Simulation summary

PBEsol run on Al2FeLaO6 in P4/mmm (remark: not the ground state) finished: average volume per atom = 10.1 A^3/atom
PET-OMat-S (machine-learned potential) run on AcLaTl2Te3Se in C2/m finished: average volume per atom = 38.6 A^3/atom
r2SCAN run on Zn3Hg3Se4Te2 in Cm, -1.6% biaxial strain in the (100) plane finished: average volume per atom = 27.6 A^3/atom
PET-MAD-S 1.6+D3(BJ) (machine-learned potential) run on AlIn3P2Sb2 in Cmm2 finished: average volume per atom = 28.2 A^3/atom
SevenNet-l3i5 (machine-learned potential) run on NiMnFe2Ge8 in Immm finished: average volume per atom = 17.3 A^3/atom
TM run on ordered Mg0.25Hg0.75S in R3m, -1% uniaxial strain along [1-100] finished: average volume per atom = 24.9 A^3/atom
SevenNet-0 (machine-learned potential) run on MoCrB2 in Amm2 finished: average volume per atom = 9.4 A^3/atom
PBEsol run on Y8Te3 in C2/m, -1% biaxial strain in the (100) plane finished: average volume per atom = 28.3 A^3/atom
HSE06 run on In4AuPdLa12 in P-62m, -2.25% biaxial strain in the (0001) plane finished: average volume per atom = 31.9 A^3/atom
PBEsol run on In5N2PAs2 in Imm2 finished: average volume per atom = 21.7 A^3/atom
SevenNet-0 (machine-learned potential) run on Ga4ZnMn5 in P4/mmm, +0.8% biaxial strain in the (001) plane finished: average volume per atom = 13.5 A^3/atom
LDA run on Pt3O8 in R-3, -1% biaxial strain in the (0001) plane finished: average volume per atom = 10.0 A^3/atom
HISS run on Ni7Ge in P-6m2, +3.6% biaxial strain in the (0001) plane finished: average volume per atom = 12.7 A^3/atom
r2SCAN run on Ru3CoAl4 in Cmmm finished: average volume per atom = 12.8 A^3/atom
r2SCAN run on ZnHf3O in Cmcm finished: average volume per atom = 16.2 A^3/atom
SevenNet-0 (machine-learned potential) run on ordered SnS0.2Se0.8 in C2/m, at 6 GPa finished: average volume per atom = 24.6 A^3/atom
TPSS run on FeMoSrP2 in I-4m2 finished: average volume per atom = 18.5 A^3/atom
PBEsol run on Li2MgSiS4 in Aem2 finished: average volume per atom = 20.2 A^3/atom
LAK run on HfAg2SO6 in Fm-3m finished: average volume per atom = 10.7 A^3/atom
rev-vdW-DF2 run on Hf2TaTe6 in C2/m finished: average volume per atom = 28.6 A^3/atom
rev-vdW-DF2 run on Ta5S8 in C2/m, +2.4% biaxial strain in the (100) plane finished: average volume per atom = 18.5 A^3/atom
PBEsol run on Pb2Ir in Fm-3m finished: average volume per atom = 23.8 A^3/atom
PBEsol run on CaAgZnSi2 in I-4m2 finished: average volume per atom = 17.9 A^3/atom
SevenNet-l3i5 (machine-learned potential) run on Ga4Zn5Au in R-3m finished: average volume per atom = 17.2 A^3/atom